Compound & Symmetry & Theory & Formation energy [eV/atom] \\
\hline
tetragonal Pd$_4$Nd$_8$CaBa$_3$O$_{20}$ & I4, No. 79 & r²SCAN & -2.9 \\